Calculated properties

Q: What does r2SCAN+rVV10 with HSE06 band edges give for an orthorhombic Bi2SiO5 (110)/tetragonal Ga2AsP (112) [zincblende (110)] heterostructure (remark: this method missed its lab check)?
A: The conduction band offset E_c(Bi2SiO5) − E_c(Ga2AsP) is -0.70 eV.

Q: What does r2SCAN+rVV10 with HSE06 band edges give for a monoclinic Bi2O3 (10-1)/tetragonal Ga2AsP (001) [zincblende (100)] heterostructure?
A: The conduction band offset E_c(Bi2O3) − E_c(Ga2AsP) is -0.51 eV.

Task: estimate the r2SCAN+rVV10 with HSE06 band edges result for an orthorhombic Cu2HgSiS4 (010)/cubic PbS (111) heterostructure (remark: this method missed its lab check).
Answer: conduction band offset E_c(Cu2HgSiS4) − E_c(PbS) -0.26 eV

Task: estimate the r2SCAN+rVV10 with HSE06 band edges result for I4/mmm CaO2(001) on P2/c LuTaO4(11-1) (remark: this method missed its lab check).
Answer: conduction band offset E_c(CaO2) − E_c(LuTaO4) -0.35 eV

Q: What does r2SCAN+rVV10 with HSE06 band edges give for a tetragonal PbClF (001)/orthorhombic SrZrO3 (010) heterostructure (remark: this method missed its lab check)?
A: The conduction band offset E_c(PbClF) − E_c(SrZrO3) is -2.34 eV.

Task: estimate the r2SCAN+rVV10 with HSE06 band edges result for a monoclinic V2O5 (001)/rhombohedral TlBiS2 (0001) heterostructure (remark: this method missed its lab check).
Answer: conduction band offset E_c(V2O5) − E_c(TlBiS2) -0.15 eV

Task: estimate the r2SCAN+rVV10 with HSE06 band edges result for a tetragonal ZnAl2Te4 (100)/cubic PbSe (100) heterostructure (remark: this method missed its lab check).
Answer: conduction band offset E_c(ZnAl2Te4) − E_c(PbSe) 0.27 eV

Task: estimate the r2SCAN+rVV10 with HSE06 band edges result for a cubic PbS (100)/orthorhombic La4O4Se3 (100) heterostructure (remark: this method missed its lab check).
Answer: conduction band offset E_c(PbS) − E_c(La4O4Se3) -0.76 eV

Q: What does r2SCAN+rVV10 with HSE06 band edges give for a cubic Bi4Ge3O12 (110)/cubic ZnTe (110) heterostructure (remark: this method missed its lab check)?
A: The conduction band offset E_c(Bi4Ge3O12) − E_c(ZnTe) is -0.29 eV.

Task: estimate the r2SCAN+rVV10 with HSE06 band edges result for a monoclinic As2Se3 (010)/tetragonal BiOI (001) heterostructure (remark: this method missed its lab check).
Answer: conduction band offset E_c(As2Se3) − E_c(BiOI) 1.26 eV

Task: estimate the r2SCAN+rVV10 with HSE06 band edges result for an orthorhombic BaTiO3 (100)/orthorhombic Bi2O2S (011) heterostructure (remark: this method missed its lab check).
Answer: conduction band offset E_c(BaTiO3) − E_c(Bi2O2S) 1.25 eV

Task: estimate the r2SCAN+rVV10 with HSE06 band edges result for Pcca BiGaO3(010) on P63/mmc K3P(10-10) (remark: this method missed its lab check).
Answer: conduction band offset E_c(BiGaO3) − E_c(K3P) -0.47 eV

Q: What does r2SCAN+rVV10 with dielectric-dependent hybrid r2SCAN band edges give for a tetragonal AgAlSe2 (101)/tetragonal MgGeAs2 (101) heterostructure, coincidence cell 2 (remark: this method missed its lab check)?
A: The conduction band offset E_c(AgAlSe2) − E_c(MgGeAs2) is 0.12 eV.

Task: estimate the r2SCAN+rVV10 with dielectric-dependent hybrid r2SCAN band edges result for a cubic BeS (111)A/cubic BAs (111)B heterostructure, coincidence cell 4 (remark: not checked against measurements).
Answer: conduction band offset E_c(BeS) − E_c(BAs) 0.67 eV

Task: estimate the r2SCAN+rVV10 with HSE06 band edges result for Fd-3m Si(110) on P21/m Bi2In4S9(100) (remark: this method missed its lab check).
Answer: conduction band offset E_c(Si) − E_c(Bi2In4S9) 0.94 eV

Task: estimate the r2SCAN+rVV10 with HSE06 band edges result for a cubic PbTe (100)/tetragonal Ba2ZrO4 (001) heterostructure (remark: this method missed its lab check).
Answer: conduction band offset E_c(PbTe) − E_c(Ba2ZrO4) -2.41 eV

Task: estimate the r2SCAN+rVV10 with HSE06 band edges result for a tetragonal Pb2ZrTiO6 (110) [perovskite (100)]/cubic PtP2 (100) heterostructure (remark: this method missed its lab check).
Answer: conduction band offset E_c(Pb2ZrTiO6) − E_c(PtP2) -0.56 eV

Task: estimate the r2SCAN+rVV10 with HSE06 band edges result for Pna21 CdP2(100) on R-3m KBiS2(10-14) (remark: this method missed its lab check).
Answer: conduction band offset E_c(CdP2) − E_c(KBiS2) 1.61 eV

Task: estimate the r2SCAN+rVV10 with HSE06 band edges result for a tetragonal MgF2 (100)/orthorhombic TlI (010) heterostructure (remark: this method missed its lab check).
Answer: conduction band offset E_c(MgF2) − E_c(TlI) 1.64 eV

Q: What does r2SCAN+rVV10 with HSE06 band edges give for F-43m ZnS(110) on I4/mmm Bi2O2Se(103)?
A: The conduction band offset E_c(ZnS) − E_c(Bi2O2Se) is 1.99 eV.

Task: estimate the r2SCAN+rVV10 with HSE06 band edges result for a tetragonal BaSrTi2O6 (110) [perovskite (100)]/rhombohedral TlBiS2 (01-12) heterostructure (remark: this method missed its lab check).
Answer: conduction band offset E_c(BaSrTi2O6) − E_c(TlBiS2) 0.52 eV

Q: What does r2SCAN+rVV10 with HSE06 band edges give for Pbca PdSe2(001) on I4/mmm Ba2ZnN2(001)?
A: The conduction band offset E_c(PdSe2) − E_c(Ba2ZnN2) is -0.64 eV.

Q: What does r2SCAN+rVV10 with HSE06 band edges give for a cubic PbS (100)/orthorhombic SrHfO3 (010) heterostructure (remark: this method missed its lab check)?
A: The conduction band offset E_c(PbS) − E_c(SrHfO3) is -2.55 eV.

Task: estimate the r2SCAN+rVV10 with HSE06 band edges result for a hexagonal MoS2 (0001)/monoclinic Bi2Se3O10 (110) heterostructure (remark: this method missed its lab check).
Answer: conduction band offset E_c(MoS2) − E_c(Bi2Se3O10) -0.79 eV